Computed values

RPBE//rev-vdW-DF2 gives Zn(C₂H₅)₂* → Zn(C₂H₅)* + C₂H₅* on Ru(0001) precovered with 5.9 Cl atoms/nm² (periodic surface cell of 1.02 square nanometres) (remark: no saddle was found on the path) a peak energy of the proposed reaction pathway with respect to the gaseous reactant of 0.66 eV.
DFT-HSE06 gives an N atom (bonded to 1 O at 1.48 Å and 3 Ga at 1.95 to 1.99 Å; 0.0 Å from the defect's centre; 0.9 Å into the GaN from the interface at the N face (000-1) of GaN) at an N dangling bond (backed by three Ga) (charge +1; 0.9 Å into the GaN from the interface at the N face (000-1) of GaN) in a stack of HfO₂ film on the GaN(0001) substrate (remark: one small model of the interface; the defect has rebonded away from its first site) a ground-state IAO charge of N of -0.47 e.